| compound | symmetry | case | theory | maximum distance from Cr to its first-shell neighbors [angstrom] | strain component in the direction normal to (001) [%] |
|---|---|---|---|---|---|
| CrTa11 | Cmmm, no. 65 | +1.6% biaxial strain in the (001) plane | r²SCAN | 2.814 | -1.876 |